formula & space group & case & functional & remark & surface energy referenced to the bulk and molecular H₂ [J m-2] \\
\hline
zinc-blende SiC & - & (110) slab, 15.5 Å layer with hydrogen surface passivation & LDA & doubtful: it includes the strain energy of another functional's geometry & -0.178 \\
diamond cubic Si & Fd-3m & (001) surface, 6.8 Å film, hydrogen-capped & PBE & doubtful: it includes the strain energy of another functional's geometry & 0.497 \\
SnGe & P3m1 & (11-20) surface, 4.3 Å film, hydrogen-capped & PBEsol & - & 0.328 \\
Si₃GeSn₂ & P3m1 & (112̄0) slab, 6.1 Å layer with hydrogen surface passivation & r2SCAN & - & 0.046 \\
ordered Sn₀.₂₅Ge₀.₇₅ & P3̄m1 & (101̄0) slab, 7.2 Å layer with hydrogen surface passivation & PET-OMat-S (machine-learned potential) & - & 0.236 \\
zinc-blende SiGe & F-43m & (110) surface, 7.8 Å film, hydrogen-capped & PBEsol & - & 0.251 \\
C & Fd-3m & (110) surface, 5.0 Å film, hydrogen-capped & r2SCAN & - & -0.795 \\
SnSi₂Ge₃ & I4̄m2 & (100) slab, 6.1 Å layer with hydrogen surface passivation & PET-OMAD-S (machine-learned potential) & - & 0.261 \\
Si₅C & I4̄m2 & (100) slab, 3.6 Å layer with hydrogen surface passivation & PBEsol & - & -0.137 \\
ordered Ge₀.₂₅Si₀.₇₅ & R3m & (112̄0) slab, 7.8 Å layer with hydrogen surface passivation & PET-MAD-S 1.6 (machine-learned potential) & - & 0.277 \\
diamond cubic Sn & - & (311) slab, 12.0 Å layer with hydrogen surface passivation & PBE+D3 & doubtful: it includes the strain energy of another functional's geometry & 0.650 \\
wurtzite SnC & P6₃mc & (112̄0) slab, 7.1 Å layer with hydrogen surface passivation & LDA & - & -0.307 \\
4H-Ge & - & (0001) slab, 20.0 Å layer with hydrogen surface passivation & PBE & - & 0.280 \\
SnGeSi₄ & P3m1 & (112̄0) slab, 4.0 Å layer with hydrogen surface passivation & LDA & doubtful: it includes the strain energy of another functional's geometry & 0.125 \\
SnGe2 & Imm2 & (010) surface, 6.4 Å film, hydrogen-capped & PBE+D3 & - & 0.527 \\
ordered Si₀.₂₅Ge₀.₇₅ & R3m & (112̄0) slab, 6.0 Å layer with hydrogen surface passivation & PBE & - & 0.285 \\
SnSi₂ & I4̄m2 & (100) slab, 8.3 Å layer with hydrogen surface passivation & PBE & - & 0.194 \\
ordered Sn₀.₅Ge₀.₂₅Si₀.₂₅ & R3m & (112̄0) slab, 4.3 Å layer with hydrogen surface passivation & LDA & doubtful: it includes the strain energy of another functional's geometry & 0.188 \\
ordered Sn₀.₁₂₅Si₀.₈₇₅ & Cmm2 & (010) slab, 19.0 Å layer with hydrogen surface passivation & PBEsol & - & 0.387 \\
ordered Ge₀.₂Si₀.₈ & C2/m & (100) slab, 11.3 Å layer with hydrogen surface passivation & PET-OMat-S (machine-learned potential) & - & 0.197 \\
ordered Sn₀.₂₅Si₀.₂₅Ge₀.₅ & I4̄2d & (110) slab, 4.2 Å layer with hydrogen surface passivation & PET-OMAD-S (machine-learned potential) & - & 0.305 \\
SnSi₅ & P3m1 & (112̄0) slab, 7.9 Å layer with hydrogen surface passivation & PBE & doubtful: it includes the strain energy of another functional's geometry & 0.069 \\
ordered Sn₀.₂₅Si₀.₇₅ & Fmm2 & (010) slab, 19.2 Å layer with hydrogen surface passivation & PBE & doubtful: it includes the strain energy of another functional's geometry & 0.283 \\
Si₃Ge₂Sn & Imm2 & (010) slab, 4.0 Å layer with hydrogen surface passivation & PW91 & doubtful: it includes the strain energy of another functional's geometry & 0.217 \\